{"compound": "pristine Ru(0001)", "system": "band of the bend of CH bonded to two C and Co (the 5th highest in wavenumber of 6 such; 2 modes per cell) at the reacting site after the step CoCp(CO)2 → Co(C5H5)(CO)* + CO*, lateral cell size 1.0 nm²", "method": "r²SCAN+rVV10", "remark": "such values missed their lab check in r2SCAN+rVV10; the product may have lower forms", "harmonic wavenumber of the lowest mode in the band [cm-1]": 911, "max. harmonic freq. in the band [cm-1]": 927}
{"compound": "α-cristobalite SiO2(101) with 4.9 single silanols per nm²", "system": "band of the bend of OH bonded to Si (mixed with the Si-O stretch of OH bonded to Si; 2 modes per cell) at the reacting site after the step O-MoCl4* + H2O → O-MoCl3(OH)* + HCl (earlier: MoCl5 binds at O-H and loses Cl as HCl), 1.6 nm² cell", "method": "r²SCAN+rVV10", "remark": "such values missed their lab check in r2SCAN+rVV10; the product may have lower forms", "harmonic wavenumber of the lowest mode in the band [cm-1]": 991, "max. harmonic freq. in the band [cm-1]": 1024}